G0W0@ωB97X-D3(BJ)//ωB97X-D3(BJ) predicts that gaseous TeH(SiH3) (name: hydrido(silyl)tellurium) has a BE of occupied level 1 (levels counted from the highest, degeneracies grouped) of 8.6 eV.
G0W0@ωB97X-D3(BJ)//ωB97X-D3(BJ) gives gaseous RhMe2 (name: dimethylrhodium) (remark: not checked against measurements) a BE of occupied level 1 (levels counted from the highest, degeneracies grouped) of 8.2 eV, a BE of occupied level 2 (levels counted from the highest, degeneracies grouped) of 8.4 eV, a BE of occupied level 3 (levels counted from the highest, degeneracies grouped) of 8.4 eV, a BE of occupied level 4 (levels counted from the highest, degeneracies grouped) of 8.7 eV, a BE of occupied level 5 (levels counted from the highest, degeneracies grouped) of 8.8 eV and a BE of occupied level 6 (levels counted from the highest, degeneracies grouped) of 10.2 eV.
G0W0@ωB97X-D3(BJ)//ωB97X-D3(BJ) gives gaseous CoCl2(OMe2) (name: dichloro(dimethyl ether)cobalt) (remark: not checked against measurements) a BE of occupied level 1 (levels counted from the highest, degeneracies grouped) of 10.1 eV, a BE of occupied level 2 (levels counted from the highest, degeneracies grouped) of 10.4 eV, a BE of occupied level 3 (levels counted from the highest, degeneracies grouped) of 10.6 eV, a BE of occupied level 4 (levels counted from the highest, degeneracies grouped) of 10.7 eV, a BE of occupied level 5 (levels counted from the highest, degeneracies grouped) of 10.8 eV and a BE of occupied level 6 (levels counted from the highest, degeneracies grouped) of 11.2 eV.
G0W0@ωB97X-D3(BJ)//ωB97X-D3(BJ) gives gaseous AlHCl2 (name: dichlorohydridoaluminium) a BE of occupied level 1 (levels counted from the highest, degeneracies grouped) of 12.2 eV.